DFT results

We ran the Bethe-Salpeter equation for an X-ray absorption spectrum (on r²SCAN's bands) on (NO2F)(ClF5) [Cm] and found that its BSE absorption cross-section at the first O K-edge peak is 3.683 Mb.